Calculated properties

DFT (r2SCAN) gives Dy6Co2Ga (Immm) (remark: 4f moments left out) a log-log slope of magnetic moment versus volume of 5.98 and an incompressibility K of 56.7 GPa. DFT (r2SCAN) gives monoclinic Hf₅O₂N₅ (Cm) an unscreened intraband plasma energy of 2.87 eV, a lowest of the three principal unscreened plasma energies of 1.58 eV, a position of the lowest plasmon resonance of 1.48 eV, a transparency bandwidth above the plasmon resonance of 0.50 eV, a solar absorptance of an opaque sample of 71 % and a T_vis of a 10 nm film of 75 %. hybrid DFT (HSE06) gives triclinic Tl₂FeF₆ (P-1) a theoretical band gap of 0.22 eV. r2SCAN shifted to the HSE06 gap predicts that KAc(SeO3)2 (R-3) has a direct absorption edge (α = 1 μm⁻¹) of 6.02 eV, a theoretical energy difference ΔE (absorption onset minus band gap) of 0.32 eV, a direct absorption edge (α = 10 μm⁻¹) of 6.04 eV, a direct absorption coefficient at 589 nm of 0.00 per μm and an ideal PCE at 0.5 μm absorber thickness (direct transitions only) of 0.0 %. DFT (r2SCAN) gives Chevrel-phase PuMo6Se8 (R-3) a volumetric mass density of 7.71 g/cc. r2SCAN+U gives rhombohedral Co₂Ti₃Nb(PO₄)₆ (R3) a number of 3d electrons per cobalt atom in filled states of 7.4, a band center ε_3d − E_VBM of occupied Co states of -3.10 eV, a number of 3d electrons per titanium atom in filled states of 2.0, a band center ε_3d − E_VBM of occupied Ti states of -4.74 eV, a number of 4d electrons per niobium atom in filled states of 2.7 and a band center ε_4d − E_VBM of occupied Nb states of -6.80 eV. DFT (r2SCAN) gives HfPd8 (I4/mmm) a number of 5d electrons per hafnium atom in filled states of 2.6, a centroid of the occupied Hf 5d PDOS (EF = 0) of -3.16 eV, a number of 4d electrons per palladium atom in filled states of 9.3 and a centroid of the occupied Pd 4d PDOS (EF = 0) of -2.64 eV. DFT (r2SCAN) predicts that monoclinic Ag₃RuCl₂F₆ (C2/m) has an average Bader volume of Ag of 20.3 Å³, an average Bader volume of Ru of 9.6 Å³, an average Bader volume of Cl of 26.7 Å³ and an average Bader volume of F of 13.7 Å³.